| Formula | System | Functional | Remark | Result |
|---|---|---|---|---|
| SiBrI3(a) → SiI3(a) + Br(a) on the Si-terminated (112) face of the tetragonal polymorph of WSi2 | - | harmonic transition-state theory on RPBE//rev-vdW-DF2 | the barrier may be far too high, as the path may not begin at the reactant's lowest pose; the saddle is mainly another motion than the bond's breaking; further bonds break past the saddle | log10 of the backward rate constant in s⁻¹ (300 °C, per site at unit coverages) 0.4; log10 of the reaction probability per collision from the gas (300 °C) -5.3 |
| In adatom on free-standing graphene with a hexavacancy (one six-membered ring missing) whose 6 rim atoms are replaced by N | - | HSE06+rVV10 on r²SCAN+rVV10 geometries | not checked against measurements; leaving the opening costs more | barrier to pass through the sheet from where it lands 0.23 eV |
| bare Mo(110) surface | H2 adsorbed on a full inhibitor layer of methanethiol (bound by MeSH → CH3S* + ½ H2; 7.8 per nm²), 1.54 nm² cell | transition-state theory on optB88-vdW//r²SCAN+rVV10 | r2SCAN+rVV10 missed its lab check on layers' densities and losses | log10 of the rate constant of molecular desorption in s⁻¹ (150 °C) 11.8; log10 of the rate constant of molecular desorption in s⁻¹ (250 °C) 11.8; log10 of the rate constant of molecular desorption in s⁻¹ (350 °C) 11.7; log10 of the rate constant of molecular desorption in s⁻¹ (450 °C) 11.7 |
| a parallel bilayer of CdI2-type ZnCl2 on H-MoTe2 sliding from AbA BcA to AbA CaB stacking | sites lettered from the bottom, anions in capitals, strained to a common lattice | optB86b-vdW | not checked against measurements; sensitive to the choice of valence shells | interlayer binding energy (in AbA BcA stacking) 19.18 meV/Å²; sliding barrier (out of AbA BcA stacking) 15.86 meV per unit cell; sliding barrier per area (out of AbA BcA stacking) 1.473 meV/Å²; sliding barrier (out of AbA CaB stacking) 5.48 meV per unit cell; peak interlayer shear stress (out of AbA BcA stacking) 314 MPa |